MACE-MPA-0 (machine-learned potential) run on monoclinic HfNiSi4Zr2 (space group Pm) finished: atomic volume = 16.3 A^3/atom
PET-OMat-S (machine-learned potential) run on tetragonal PdTa4 (space group I4/m) finished: atomic volume = 17.7 A^3/atom
PBEsol+D3(BJ) run on triclinic C2H8ClNOSn (space group P-1) finished: theoretical bandgap energy = 3.33 eV
PBEsol run on orthorhombic AgCuMn4Pt2 (space group C222), +3% (001) biaxial strain finished: atomic volume = 14.2 A^3/atom
PET-OMAD-S (machine-learned potential) run on tetragonal AgHgRbS2 (space group I-4m2) (remark: without LO-TO splitting) finished: top zone-centre optical mode = 242 cm^-1
PBEsol run on orthorhombic MnNi3Pt2 (space group Pmmm), 8 GPa finished: atomic volume = 11.9 A^3/atom
rMS-RPBEl run on monoclinic Br6HPd (space group C2/m) finished: near-Fermi-level density of states (DOS, window half-width ≈ 0.2 eV) = 0.610 states/eV per atom
AM05 run on tetragonal Fe2S2Tl (space group I4/mmm) finished: ΔHf = -0.45 eV/atom